Simulation summary

MACE-MPA-0 (machine-learned potential) gives W2O2ClF5 [C2/m] (remark: doubtful: it includes the strain energy of another functional's geometry) a mixing energy relative to WOF3 and WOCl3 in the Cmcm structure of 63.95 meV per atom.
rVV10 predicts that W2O2Cl3F3 [Pm] (remark: doubtful: the cell and its end members may not have kept one structure) has a mixing energy relative to WOF3 and WOCl3 in the Cmcm structure of -36.36 meV per atom.